DFT results

[GGA-PBE] orthorhombic TiRuNi2Si8 (space group Cmmm, No. 65), external pressure of 4 GPa: density of states within about 0.4 eV of the Fermi level = 0.309 states/eV per atom
[r²SCAN] pyrite-type ruthenium dioxide: density of states within about 0.4 eV of the Fermi level = 0.463 states/eV per atom
[GGA-PBE] monoclinic HfWO4 (space group P2_1/c, No. 14): density of states within about 0.4 eV of the Fermi level = 0.563 states/eV per atom
[GGA-PBEsol] trigonal Ni4Cu5Sn3 (space group P3m1, No. 156): density of states within about 0.4 eV of the Fermi level = 0.436 states/eV per atom
[LAK] orthorhombic V7WCN5 (space group Amm2, No. 38): density of states within about 0.4 eV of the Fermi level = 0.451 states/eV per atom
[GGA-PBE] rhombohedral CoNiSi4 (space group R-3m, No. 166), (11-20)-plane biaxial strain: -2.4%, cell clamped out of plane: density of states within about 0.4 eV of the Fermi level = 0.195 states/eV per atom, energy relative to the unstrained cell = 19.92 meV/atom, mean in-plane stress, positive in tension = -10.80 GPa
[LDA] tetragonal Mn2AgAl (space group P4/mmm, No. 123), AFM stacking of FM (110) layers: density of states within about 0.4 eV of the Fermi level = 1.250 states/eV per atom, largest spin moment on one atom = 2.537 μB, energy relative to the ferromagnetic start = 117.3 meV per Mn atom
[r²SCAN] hexagonal chromium nitride (CrN) (space group P6_3mc, No. 186): density of states within about 0.4 eV of the Fermi level = 0.596 states/eV per atom
[GGA-PBE] W2MoS6O3 (space group Cmmm), at 3 GPa: density of states within about 0.4 eV of the Fermi level = 0.303 states/eV per atom
[GFN1-xTB (tight binding)] trigonal NbWMo2Se8 (space group P3m1, No. 156), external pressure of 4 GPa: density of states within about 0.4 eV of the Fermi level = 0.289 states/eV per atom
[PW91] monoclinic Ta2NbWO8 (space group P2/m, No. 10): density of states within about 0.4 eV of the Fermi level = 0.456 states/eV per atom
[GGA-PBEsol] monoclinic ordered WGe0.25Si1.75 (space group Pm, No. 6), (001) biaxial strain, ε = +1.6%: density of states within about 0.4 eV of the Fermi level = 0.163 states/eV per atom
[vdW-DF2] WNb3Se7Te (space group P3m1), +0.75% biaxial strain in the (0001) plane (remark: doubtful): density of states within about 0.4 eV of the Fermi level = 0.594 states/eV per atom
[GGA-PBE] orthorhombic NbTi2VO8 (space group Cmm2, No. 35): density of states within about 0.4 eV of the Fermi level = 0.385 states/eV per atom, spin polarisation near the Fermi level = 78.87 %, largest spin moment on one atom = 1.523 μB
[WC] orthorhombic ordered Ta5Ge1.5Si1.5 (space group Fmm2, No. 42): density of states within about 0.4 eV of the Fermi level = 0.375 states/eV per atom
[r²SCAN] TiW2NbCo8 (space group R3m): density of states within about 0.4 eV of the Fermi level = 1.123 states/eV per atom, spin polarisation near the Fermi level = -14.88 %, largest spin moment on one atom = 1.766 μB